DFT results

Ru2Co4Ag in R3m, No. 160, on the lattice of Ru2Co4Cu by r²SCAN => density of states within about 0.2 eV of the Fermi level 0.949 states/eV per atom, spin polarisation near the Fermi level -28.53 %, largest spin moment on one atom 1.882 μB
CrB-type yttrium monosilicide, +2.25% shear strain between [001] and [010] by WC => density of states within about 0.2 eV of the Fermi level 0.545 states/eV per atom, mean Fermi velocity 4.181 10⁵ m/s
Hf5C4O in R-3m, No. 166, -3% uniaxial strain along [11-20], other dimensions held by HSE12 => density of states within about 0.2 eV of the Fermi level 0.219 states/eV per atom
ordered HfTe0.5Se0.5 in P-6m2, No. 187 by HSE03 => density of states within about 0.2 eV of the Fermi level 0.250 states/eV per atom, mean Fermi velocity 4.828 10⁵ m/s
EuCa6 in R-3, No. 148, -1.2% biaxial strain in the (0001) plane by r²SCAN (remark: doubtful: the average over energy may be far from the value at the Fermi level itself, and can even change the other way) => density of states within about 0.2 eV of the Fermi level 1.168 states/eV per atom
V2Cu3 in I4/mmm, No. 139 by LDA (remark: doubtful: the average over energy may be far from the value at the Fermi level itself, and can even change the other way) => density of states within about 0.2 eV of the Fermi level 0.994 states/eV per atom
LaPtPb2Si in I4mm, No. 107, +2.4% uniaxial strain along [110] by r²SCAN => density of states within about 0.2 eV of the Fermi level 0.275 states/eV per atom, energy relative to the unstrained cell 2.929 meV/atom, uniaxial stress, positive in tension 1.482 GPa
Zr3TiS in Pm-3m, No. 221 by HSE06 => density of states within about 0.2 eV of the Fermi level 0.473 states/eV per atom
ζ′-Au5Sn, -1.5% biaxial strain in the (11-20) plane by TPSS => density of states within about 0.2 eV of the Fermi level 0.285 states/eV per atom
CaNiSi2 in P63/mmc, No. 194, +2% uniaxial strain along [0001], other dimensions held by HSE06 => density of states within about 0.2 eV of the Fermi level 0.248 states/eV per atom, energy relative to the unstrained cell 2.034 meV/atom, uniaxial stress, positive in tension 2.071 GPa
Cr2FeGaN in P4/mmm, No. 123, +1.2% biaxial strain in the (001) plane by PBEsol => density of states within about 0.2 eV of the Fermi level 0.849 states/eV per atom, spin polarisation near the Fermi level -2.52 %, largest spin moment on one atom 1.323 μB, magnetocrystalline anisotropy (positive for an easy axis) 0.002 meV/atom, magnetocrystalline anisotropy per volume (positive for an easy axis) 0.025 MJ/m³, orbital moment of the most magnetic element 0.061 μB
MnCoPtAl in F-43m, No. 216 by PBEsol => density of states within about 0.2 eV of the Fermi level 0.235 states/eV per atom, mean Fermi velocity 6.914 10⁵ m/s, spin polarisation near the Fermi level 83.16 %, shear modulus (Hill average) 84.12 GPa, Young's modulus (Hill average) 221.8 GPa, elastic constant C11 264.4 GPa